Calculations on a film with its surfaces parallel to the (110) planes of Rh<sub>8</sub>W (roughly 11 Å in thickness, a {100} face of the cubic parent, outermost rhodium substituted with palladium) with LDA yield a work function φ of 5.12 eV.